Computed values

Task: estimate the PET-OMat-S (machine-learned potential) result for cubic ZrMoZn4 (space group F-43m, #216) (under biaxial strain of +0.5% in the (111) plane).
Answer: elastic strain energy 0.579 meV per atom and average of the two in-plane principal stresses (tension taken as positive) 1.181 GPa